Task: estimate the r2SCAN+rVV10 with HSE06 band edges result for cubic KMgF₃(100) on an orthorhombic SiS₂(010) substrate.
Answer: valence band offset E_v(KMgF₃) − E_v(SiS₂) -1.79 eV and conduction band offset E_c(KMgF₃) − E_c(SiS₂) 4.13 eV

Q: What does r2SCAN+rVV10 with HSE06 band edges give for P-6m2 MoP(10-10) on F-43m ZnS(110) (remark: this method failed a lab check: a barrier's change between two metals on one substrate)?
A: The Schottky barrier height for electrons is 1.59 eV and the Schottky barrier height for holes is 1.81 eV.

Task: estimate the r2SCAN+rVV10 result for P-3m1 SrZn2P2(10-11) on P-3m1 BaMg2Bi2(10-11).
Answer: work of separation (WoS) 0.680 J/m^2, shortest film–substrate distance 2.61 Å and interface dipole potential -0.0409 eV

Q: What does r2SCAN+rVV10 with HSE06 band edges give for arsenene monolayer on a TiSe₂ electrode (remark: this method failed a lab check: a barrier's change between two contacts, against spectra)?
A: The Schottky barrier height for electrons is 1.67 eV and the Schottky barrier height for holes is 0.432 eV.

Q: What does r2SCAN+rVV10 give for a film of cubic BaZrO₃(110) on monoclinic BaBiO₃(101̄)?
A: The work of separation (WoS) is 2.29 J/m^2, the shortest film–substrate distance is 2.06 Å and the interface dipole potential is -0.235 eV.

Q: What does r2SCAN+rVV10 give for a film of t-ZrO₂(001) on K2NiF4-type Ba₂ZrS₄(001)?
A: The work of separation (WoS) is 0.833 J/m^2, the shortest film–substrate distance is 2.69 Å and the interface dipole potential is 1.77 eV.

Task: estimate the r2SCAN+rVV10 result for a film of tetragonal Hf₂Si(101) on orthorhombic MgGeN₂(010), fit 2 (remark: this method failed a lab check: work of separation).
Answer: work of separation (WoS) 2.76 J/m^2

Q: What does DFT (r2SCAN) give for Zr3ReOsSi2 (I41md)?
A: The atomic volume is 17.1 Å^3/atom.